First-principles data

Q: What does LDA give for Cu5 In2 Ir5 (P2/m) (superlattice, 1/1 stacking)?
A: The computed band gap is 0.00 eV.

Task: estimate the GGA-PBEsol result for Ag1 Cu1 O2 P2 Th2 (P-4m2).
Answer: density of states within about 0.4 eV of the Fermi level 0.044 states/eV per atom